formula  symmetry  method  enthalpy of formation [eV atom⁻¹]
Ba5Pt2O9(O2)  C2/c, #15  r²SCAN  -1.98
Sc4SnSe3  I4/mmm, #139  r²SCAN  -1.53
Ba2NiIr  R3m  r2SCAN+rVV10  -0.16
Y2RhAuGa4  Amm2, #38  r²SCAN  -0.80
RbKPuBr6  Cc, #9  r2SCAN+U  -1.82
ordered Ba3PI1.5Cl0.5  C2/m, #12  r2SCAN+rVV10  -1.79
ordered SrPd2Sb0.5As1.5  P-4m2, #115  r²SCAN  -0.81
Zn6Ga12Sn  R-3m  r²SCAN  0.10
Y6CN2S3  C2/m, #12  r²SCAN  -1.94
Ti3FeN  Cmcm, #63  r²SCAN  -0.88
Na5VO4F2  Amm2  r²SCAN  -2.52
Sm4Si2O7S3  I41/amd, #141  r²SCAN  -3.18